Compound; Symmetry; Case; Method; Remark; Binding energy of interstitial O to the vacancy (positive if they attract, without zero-point energy) [eV]; Binding energy of interstitial O to the vacancy (positive if they attract, with zero-point energy from r2SCAN) [eV]
Os; P6₃/mmc; one oxygen atom captured by a single vacancy, O adjacent to 3 Os; PBEsol on rescaled r2SCAN geometries; not checked against measurements; 3.68; 3.71